DFT results

According to PET-MAD-S 1.6 (machine-learned potential), Ag2 Au1 In1 La4 [R-3m] has a lowest optical phonon at the zone centre (negative if imaginary) of 36.10 cm⁻¹.